Calculated properties

Crystal & Method & Minimum distance across the interface d_min [Å] & Interface dipole barrier [eV] \\
\hline
yttrium diboride (101̄1) deposited on As₂SO₆(001) & r²SCAN+rVV10 & 2.12 & -1.86 \\